Calculated properties

SevenNet-l3i5 (machine-learned potential) gives Ba1 Pd1 Te2 (I-4m2) a formation energy of -0.98 eV per atom.

PET-OMAD-S (machine-learned potential) gives La2O2Te (I4/mmm) a shear modulus (Hill average) of 34.06 GPa, a Young's modulus (Hill average) of 87.29 GPa, an elastic constant C11 of 158.4 GPa, an elastic constant C12 of -3.67 GPa, an elastic constant C13 of 38.13 GPa and an elastic constant C33 of 138.3 GPa.

HISS predicts that AlB3As2P2 (Fmm2) has a computed band gap of 1.62 eV.

HSE06+D3 predicts that Cl1 F1 (P21/c) (at p = 3 GPa) has a computed smallest direct gap of 3.969 eV.

MS1 predicts that Ca2MgNSb (P4/mmm) has a formation energy of -0.94 eV per atom.

RPA@r2SCAN gives Ti4Al3Ag (I4/mmm) an energy of mixing from TiAl and TiAg in the P4/mmm structure of -13.59 meV/atom.

PBEsol gives B2 Ga1 Rh2 (I4/mmm) (remark: without LO-TO splitting) a highest zone-center phonon of 609 cm⁻¹.

MACE-MPA-0 (machine-learned potential) gives As2 Cd1 Cs1 K2 Rb1 (R3m) an elastic constant C44 of 4.41 GPa, a Poisson's ratio (Hill average) of 0.320, a longitudinal speed of sound in a polycrystal of 2.531 km/s, a transverse speed of sound in a polycrystal of 1.303 km/s and an elastic Debye temperature of 123.4 K.

TASK gives tetragonal TlInTe2 (I4/mcm) (at p = 4.5 GPa) a computed smallest direct gap of 1.213 eV.

PBEsol gives chalcopyrite ZnSnP2 (I-42d) (biaxially strained by +2.4% in the (100) plane, cell otherwise fixed) an energy relative to the unstrained cell of 12.44 meV/atom and a mean in-plane stress, positive in tension of 3.536 GPa.

MS-PBEl gives Co3 Fe2 Ge1 (P-3m1) (-3% [0001] uniaxial strain) a magnetic moment of 1.77 μB per atom.

PET-OMat-S (machine-learned potential) predicts that ZnTaN2 (P4/mmm) (remark: without LO-TO splitting) has a highest zone-center phonon of 495 cm⁻¹.